compound & symmetry & functional & crystallographic density Dx [g/cc] & avg. NN distance rNN [Å] & lattice parameter a [Å] & lattice parameter b [Å] & lattice constant c [Å] & β (conventional cell) [degrees] \\
\hline
InLa₂SbTe₆ & Cm, no. 8 & r²SCAN+D3(BJ) & 5.755 & 2.991 & 21.47 & 4.410 & 7.867 & 97.48 \\